Zn2PI, sheet / PBE (remark: doubtful) / electron affinity (EA): 3.33 eV
α-germanium (001), 13.0 Å film, hydrogen-capped / HSE03 / electron affinity (EA): 3.67 eV
m-zirconium oxide (001), 5.3 Å film / HSE06@PBE / electron affinity (EA): 2.45 eV [measured: ZrO2 (phase not stated): electron affinity 2.5 eV]
HfSn4S10 (C2/m), isolated sheet, 1 layer / PBE+D3(BJ) (remark: doubtful: the k-mesh, or the interpolation on it, may be too coarse) / electron affinity (EA): 5.56 eV
rock-salt BaS (Fm-3m), (110) surface, 9.1 Å film / PBEsol / electron affinity (EA): 1.88 eV [measured: BaS (cubic, Fm-3m): electron affinity 0.84 eV (800 K)]
In2SbI, sheet / r2SCAN (remark: doubtful) / electron affinity (EA): 3.77 eV
strontium subnitride (11-20) (R-3m), 7.7 Å film / PBE / electron affinity (EA): 2.04 eV
ordered ZnS0.5Se0.5 (11-20) (P3m1), 7.8 Å film / PBEsol+D3(BJ) / electron affinity (EA): 3.59 eV
ordered Ga0.25Al0.75Sb (11-20) (R3m), 8.7 Å film / HSE06 / electron affinity (EA): 3.94 eV
Ga3P2As (11-20) (P3m1), 5.8 Å film / PBEsol / electron affinity (EA): 5.01 eV
thortveitite-type In2Ge2O7 (C2/m), (110) surface, 10.5 Å film / r2SCAN / electron affinity (EA): 5.36 eV
TlAlBr4 (C2/m), sheet, 1 layer / PBE0@PBE / electron affinity (EA): 3.12 eV
In2NP (P3m1), (11-20) surface, 3.8 Å film / PBEsol / electron affinity (EA): 3.80 eV
Al3PAs2 (100) (I-4m2), 5.9 Å film / HSE06 / electron affinity (EA): 4.97 eV
In2CS (R3m), (11-20) surface, 5.7 Å film / LDA / electron affinity (EA): 4.61 eV
Hf3S4Se2, neutral Se-on-S antisite (site 2 of 4) in a sheet, 27-atom cell / PBEsol (remark: doubtful) / electron affinity (EA): 5.00 eV
orthorhombic MgSiN2 (Pna21), (010) surface, 16.2 Å film / PBE+D3(BJ) / electron affinity (EA): 2.56 eV
ordered Sn0.25Si0.25Ge0.5 (11-20) (R3m), 4.1 Å film, hydrogen-capped / r2SCAN / electron affinity (EA): 2.94 eV
ordered GeS0.5Te0.5 (010) (Cm), 8.1 Å film / r2SCAN / electron affinity (EA): 4.01 eV
lanthanum yttrium oxide (11-20) (P3m1), 3.8 Å film / HSE06@PBE / electron affinity (EA): 1.24 eV
ordered Ge0.75Sn0.25 (010) (P2_1/m), 4.1 Å film, hydrogen-capped / r2SCAN / electron affinity (EA): 2.78 eV
Be2BiI (11-20) (P3m1), 4.1 Å film / HSE06+D3(BJ) (remark: doubtful: the cells may differ in a second way, such as a distortion that only some of them made, so their differences needn't come from the stated change) / electron affinity (EA): 2.75 eV
wurtzite InN (P63mc), (10-10) surface, 15.3 Å film / HSEsol / electron affinity (EA): 4.88 eV [measured: InN (P63mc): electron affinity 5.8 eV (approximate)]
monoclinic GaTe (C2/m), sheet, 2 layers / HSE06@PBE / electron affinity (EA): 3.31 eV